La2Al2Ge(100) surface (#63) (6.1 Å film) was studied in rMS-RPBEl (remark: doubtful: the cells may differ in a second way, such as a distortion that only some of them made, so their differences needn't come from the stated change), where its work function φ equals 2.99 eV. Within HSE, Ba2Mg6Sn3(10-10) surface (#189) (22.7 Å film) is found to have a work function φ of 3.01 eV. HfV2WN2(110) surface (#99) (8.7 Å film) was studied in MS1, where its work function φ equals 3.68 eV. Y3Sc2(001) surface (#15) (12.4 Å film) was studied in HSE, where its work function φ equals 3.09 eV.